Calculated properties

Crystal & Symmetry & Case & Functional & Remark & Result \\
\hline
a-InGaZnO$_4$ at a low density of 4.75 g/cm³ & - & Zn atom (bonded to 3 O; 2.95 Å from the defect) at interstitial H (charge -1; as a hydroxyl; nearest metals In at 2.7 Å, In at 2.8 Å, In at 2.8 Å, Ga at 2.8 Å and Ga at 2.9 Å) & r²SCAN & such values missed their lab check; a learned potential made the glass; it may ionize in a larger cell; metals trap two of the electrons, and in HSE06 such forms are almost never as stable as charge +1; includes a lasting rearrangement of the glass & zinc-67 quadrupolar coupling C_Q 48.8 MHz; quadrupolar asymmetry parameter η$_Q$ 0.77 \\
Ir & Fm-3m & free-standing 0.77 nm thick (100) film, 4 atomic layers, with 6.7 F atoms/nm² adsorbed in an ordered layer on the top face, 300 K, current along [011] & RPBE on rescaled r²SCAN geometries & not checked against measurements & width-normalized ballistic conductance 14.3 G₀/nm; area-normalized ballistic conductance 1.42 ×10¹⁵ S/m²; specific ballistic conductance (G/A) divided by its bulk value 0.713; bulk-normalized conductivity (CRTA, same τ as bulk) 0.400; ballistic conductance normalized to the clean-film value in the same crystallographic direction 0.650 \\
the aqueous cleavage of the Si-Cl bond of Si(SiH3)3-Cl (a cluster model of silicon after a halogen's etch) by water (helped by NH3) & - & 3 further explicit waters, etchant at 1 mol/L, associative path & r²SCAN-D4/SMD//B3LYP-D4 & this method missed its lab check & ΔG of the reactant complex vs. separated reactants (25 °C) 25.9 kJ mol⁻¹; ΔG(INT) vs. separated reactants (adduct, 25 °C) 19.2 kJ mol⁻¹; ΔG$_{PC}$ relative to isolated reactants (T = 25 °C) -47.8 kJ mol⁻¹ \\
surface decomposition of OSiO* to SiO* + O* on the Al termination of θ-CuAl$_2$(001) & - & - & harmonic transition-state theory on rev-vdW-DF2 & this method missed its lab check on barriers; the surface itself rearranges & log10(k$_1$/s⁻¹), forward step, T = 200 °C 6.3; log10(k$_1$/s⁻¹), forward step, T = 300 °C 7.5; log10(k$_1$/s⁻¹), forward step, T = 400 °C 8.4 \\
Si(100)-(2×1)-H phase with all dimers doubly occupied as H–Si–Si–H & - & band of the rock of CH3 bonded to C (mixed with the rock of CH2 bonded to two C; rock of CH2 bonded to C and Si; the 3rd highest in wavenumber of 3 such; one mode per cell) at the reacting site after the step Si-H* + Si(nPr)Cl3 → Si-Si(nPr)Cl2* + HCl, in-plane cell area of 1.2 nm² & PBEsol & not checked against measurements; the product may have lower forms; rough, from few k-points & integrated IR absorption intensity per cell, summed over both in-plane polarisations 9.5 km/mol \\
Pca2_1 ZrO$_2$:(La,Y) with 3.12% La and 3.12% Y on the cation sublattice and 1.56% charge-compensating V_O on the O sublattice & - & 0 GPa, one Zr$_{30}$LaYO$_{63}$ quasirandom supercell, spatially uniform +P to −P switching, tetragonal pathway & PBEsol & the same calculation in r2SCAN+rVV10 missed its lab check; real films switch at far lower fields & E$_c$,int from the path's maximum slope, forward direction 8.2 MV/cm; intrinsic coercive field for backward switching, from the steepest slope of the energy path 5.0 MV/cm \\
a-InGaZnO (In:Ga:Zn = 4:1:1) & - & In atom (bonded to 5 O at 2.05 to 2.34 Å), sample 3, generated by quenching, no defect introduced & r²SCAN & such values missed their lab check, which had only other elements; a learned potential made the glass & ¹¹⁵In NMR quadrupolar coupling parameter C_Q 248 MHz; quadrupolar asymmetry parameter η$_Q$ 0.84 \\
EtCp overlayer on the (10-15) face of ruthenium & - & in-plane cell area 1.69 nm² & optB88-vdW//rev-vdW-DF2 & not checked against measurements & integral formation energy per adsorbate at 0.6 nm⁻², CH$_4$(g)/H$_2$(g) references 4.37 eV; integral formation energy per adsorbate at 1.2 nm⁻², CH$_4$(g)/H$_2$(g) references 4.42 eV; integral formation energy per adsorbate at 1.8 nm⁻², CH$_4$(g)/H$_2$(g) references 4.44 eV; integral formation energy per adsorbate at 2.4 nm⁻², CH$_4$(g)/H$_2$(g) references 4.47 eV; integral formation energy per adsorbate at 3.0 nm⁻², CH$_4$(g)/H$_2$(g) references 4.94 eV; integral formation energy per adsorbate at 4.1 nm⁻², CH$_4$(g)/H$_2$(g) references 5.63 eV \\